Simulation summary

Crystal & Symmetry & Functional & Result \\
\hline
monoclinic K₂UTiSe₄ & #10 & r2SCAN+rVV10 & mean Bader charge (K) 0.79 e; mean Bader charge (U) 1.90 e; mean Bader charge (Ti) 1.51 e; mean Bader charge (Se) -1.25 e \\
Ti2Zn3In3 & Pmmm & r2SCAN & electrons per atom (filled shells, In 5p) 2.7; band centre from the Fermi level (filled shells, In 5p) -3.64 eV \\
tetragonal YSc₃Ga₄ & #123 & r2SCAN & permittivity at 633 nm (ε1) -0.48; permittivity at 633 nm (ε2) 27 \\
cubic La₆Pt₁₃Al₄ & #229 & r2SCAN & quadrupole coupling size (Al) 14.9 MHz; highest NQR line (Al) 4.46 MHz \\
Ca2Ni5C3 & P4/mbm & r2SCAN & electrons per atom (filled shells, Ni 3d) 8.8; band centre from the Fermi level (filled shells, Ni 3d) -1.91 eV; electrons per atom (filled shells, C 2p) 3.5; band centre from the Fermi level (filled shells, C 2p) -5.22 eV \\
tetragonal MgNi₂Pt₉ & #123 & r2SCAN & nearest neighbours (Ni–Pt) 2.70 Å; nearest neighbours (Pt–Pt) 2.71 Å; nearest neighbours (Mg–Pt) 2.74 Å \\
tetragonal LaCo₂Ga₂ & #139 & r2SCAN & permittivity at 633 nm (ε1) -8.1; permittivity at 633 nm (ε2) 19 \\
ScMgCu2 & P4/mmm & r2SCAN & unscreened plasma energy of free electrons 6.02 eV; least unscreened plasma energy over polarisations 5.86 eV; lowest plasmon 12.68 eV; plasmonic quality −ε1/ε2 at 633 nm 0.30; sunlight absorbed by an opaque piece 35 %; daylight through a 10 nm film 32 % \\
monoclinic La₃Zn₃Ga₈ & #12 & r2SCAN & permittivity at 633 nm (ε1) -4.7; permittivity at 633 nm (ε2) 31 \\
monoclinic Rb₂Cu(CO₃)₂ & #12 & HSE06 & calculated band gap 3.74 eV \\
BaHgNiF6 & P-31c & HSE06 & calculated band gap 4.20 eV \\
monoclinic Rb₃KBi₂O₅ & #8 & HSE06 & calculated least direct gap 4.16 eV; calculated band gap with spin-orbit coupling 3.92 eV; calculated least direct gap with spin-orbit coupling 4.05 eV \\